1. Cu3AsSe3S (Cm, monoclinic): r2SCAN net moment 0.0 μB/atom
2. AgBiS2 (R-3m): r2SCAN net moment 0.0 μB/atom
3. ordered Hg0.25Zn0.75Te (I-42m, tetragonal): r2SCAN+rVV10 net moment 0.0 μB/atom
4. discandium carbide (P-3m1, trigonal): rev-vdW-DF2 net moment 0.0 μB/atom